With rev-vdW-DF2, we obtain for the reaction SiH2I2* → SiH2I* + I* on Si-terminated C54-TiSi2(111) precovered with 3.9 (Cp) per nm² (1.82 nm² cell) (remark: this method missed its lab check on clean surfaces' barriers; the layer has a lower arrangement that the search missed; the barrier may be far too high, as the top wasn't joined to the reactant; any barrier to entering the layer is left out; no saddle, as the path falls straight to the products) an energy of the proposed path's top relative to the gas-phase reactant of 0.31 eV.
Calculations on interstitial Rh in monoclinic HfO2 (P21/c) (charge 0, spin 1/2, about C1 symmetry, nucleus: O with 3 Hf at 2.09 to 2.23 Å and 1 Rh at 2.11 Å, 2.11 Å from the atom with the most spin) with r²SCAN on HSE06 geometries (remark: this charge is never the stable one) yield a quadrupole coupling eQVzz/h of ¹⁷O of -2.82 MHz and a net spin on the atom (in its Voronoi cell) of 0.060 electrons.
With optB88-vdW//rev-vdW-DF2, we obtain for the reaction Ir(CH2CHCHCH)(Cp)* → Ir(Cp)* + CH2CHCHCH* on Ir(100) (remark: this method puts whole depositions too far uphill) a reaction energy (each species adsorbed separately) of -0.82 eV.
With ωB97M-V//r²SCAN+rVV10, we obtain for atomic Cl adsorbed on 4H-SiC(0001), with one H on each top Si atom (coverage 1.02 per nm², reacted: HCl (with H from the surface, unbound)) (remark: not checked against measurements) a reactive adsorption energy (against half a free Cl2 molecule) of 0.71 eV.
With PBE0-D3(BJ)/SMD//B3LYP-D4, we obtain for the Ti–O bond-breaking reaction between OH⁻ and Ti(OSiH3)2(OH)-OSiH3 (titanium silicate in the cluster approximation) under aqueous conditions (3 further explicit waters, etchant at 1 mol/L, hydrolysis) (remark: this method missed its lab check; the change with temperature is unreliable; the metal has fewer neighbors than in many solids, so may react far more easily than its film; the metal may hold too few waters; ωB97M-V's barriers on metals are below measured ones; forms with a further bridge, which can be much lower, were left out) a log10 of the Eyring rate per bond in s⁻¹ (80 °C, 1 mol/L of etchant) of 8.8.
Calculations on a Ge vacancy near the interface of SiO2 on relaxed Si0.25Ge0.75(001) (6.1 Å into the Si0.25Ge0.75 from interface 2, at a site bonded to 3 Ge + 1 Si) with DFT (r2SCAN) (remark: one site in one model; the same calculation in HSE06 missed its lab check) yield a transition level above valence band of Si0.25Ge0.75 (0/-1) of 0.01 eV.
With r²SCAN on r²SCAN+rVV10 geometries, we obtain for the reaction Nb-O + CH3OH → Nb-OCH3 + H-O of one molecule with one Nb-O bond in non-crystalline Nb2O5 (mean over 3 typical bonds) (remark: barely checked against measurements; a learned potential made the glass; probably about 0.2 eV too low, to judge by coupled cluster on molecules; the search is unsure in glasses with a metal; at some sites the attacked bond doesn't fully break; the search may have missed a lower form; at some sites it includes a lasting rearrangement of the glass) a transition-state energy (relative to the free gas and the empty glass) of 1.52 eV.
Calculations on an O atom (bonded to 4 Zn; 3.77 Å from the defect) at interstitial H (charge -1; as a hydroxyl; nearest metals Ga at 2.5 Å, Zn at 2.6 Å, Ga at 2.7 Å, Zn at 2.7 Å and Zn at 2.7 Å) in amorphous ternary oxide containing gallium and zinc in a mole ratio of 1 to 2 with DFT (r2SCAN) (remark: not checked against measurements; a learned potential made the glass; metals trap two of the electrons, and in HSE06 such forms are almost never as stable as charge +1; without the cell's charged background, about 0.2 eV higher per unit of positive charge; with the core hole its sign may differ) yield an initial-state O 1s binding-energy shift (relative to its element's mean in the defect-free film) of -0.13 eV and an initial-state O 1s binding-energy shift (relative to the same atom without the defect) of -0.05 eV.
Calculations on a calcium–silicon defect pair (Ca_Zr–Si_Zr) in monoclinic ZrO2 (charge -1, spin 1/2, about C1 symmetry, nucleus: O with 1 Si at 1.69 Å, 1 Zr at 2.16 Å and 1 Ca at 2.61 Å, 2.13 Å from the atom with the most spin) with hybrid DFT (HSE06) (remark: this charge is never the stable one) yield an isotropic ¹⁷O hyperfine coupling a of -73.0 MHz, an axial ¹⁷O hyperfine coupling b (A∥ = a + 2b) of -52.5 MHz, a quadrupole coupling eQVzz/h of ¹⁷O of 5.87 MHz, a field-gradient asymmetry η of 0.22, a net spin on the atom (in its Voronoi cell) of 0.313 electrons and a net s spin on the atom (in its PAW sphere) of 0.011 electrons.
With LC-ωPBE-D3(BJ)/SMD//B3LYP-D4, we obtain for the HF2⁻-induced splitting of the Si–Si linkage in SiF3-SiH3 (a molecular model of silicon) in water with NH4⁺ present (3 further explicit waters, etchant at 1 mol/L, its parts already together, associative path) (remark: this method missed its lab check) a Gibbs energy barrier at 25 °C (largest rise from the reactants or any minimum reached first) of 75.2 kJ/mol and a log10 of the Eyring rate per bond in s⁻¹ (25 °C, 1 mol/L of preassociated etchant) of -0.4.
Calculations on an O atom (bonded to 3 Ta of the surface) of reacted NO (split into N (on Ta) and O (on Ta)) on Ta(110) (clean surface) (coverage 0.81 per nm²) with RPBE ΔSCF on r²SCAN+rVV10 geometries (remark: other products may be lower) yield a core-level O 1s binding energy (from the Fermi level, calibrated to one measured line) of 530.62 eV.
Calculations on the gas-phase dissociation MnCp(CO)2(PH3) → MnCp(CO)2 + PH3 with PBE0-D3(BJ)//ωB97X-D3(BJ) (remark: not checked against measurements; the double hybrid and the other functionals disagree; a ground state's spin is unsure) yield a bond dissociation energy at 0 K of 1.46 eV.
With HISS, we obtain for In at the P site near the interface of pseudomorphic In0.5Ga0.5As on an InP(001) substrate (5.2 Å into the InP from interface 1, at a site bonded to 4 In) (remark: one site in one model; one charge is only metastable; not converged with the cell's size; the same calculation in HSE06 missed its lab check) a transition level above valence band of In0.5Ga0.5As (+2/+1) of -0.23 eV.
Calculations on a free-standing (111) film of 5 cation layers cut from monoclinic (P21/c) Hf0.5Zr0.5O2 (Hf and Zr in alternate planes, with 3 HCl taken up on each face per 49 Å² cell) with r²SCAN+rVV10 (remark: not checked against measurements) yield a surface stress along the cell's 7.29 Å edge (positive if tensile) of -1.04 N/m, a surface stress perpendicular to the cell's 7.29 Å edge (positive if tensile) of -2.08 N/m and a magnitude of the shear surface stress along the cell's 7.29 Å edge of 1.09 N/m.
Calculations on the band of the symmetric Sn-F stretch of F bonded to two Sn (6 modes per cell) on fluorinated rutile SnO2(110), with 4.7 terminal F and 4.7 bridging F per nm² (1.3 nm² cell) with r²SCAN+rVV10 (remark: such values missed their lab check in r2SCAN+rVV10) yield a harmonic wavenumber of the band's lowest mode of 438 cm-1 and a harmonic wavenumber of the band's highest mode of 458 cm-1.
Calculations on the reaction MoO2Cl2* + Si* → MoO2Cl* + SiCl* on Si-terminated Mo3Si(110) precovered with 11.8 O per nm² (1.35 nm² cell) with r²SCAN+rVV10//rev-vdW-DF2 (remark: the same calculation in rev-vdW-DF2 missed its lab check on clean surfaces' barriers; the layer has a lower arrangement that the search missed; the barrier may be too high, as the path starts above the reactants' lowest state; the surface itself rearranges; the layer rearranges into a higher form than its reference, and a lower one may exist) yield an energy of the transition state less that on the clean surface, both relative to the gas of 5.18 eV.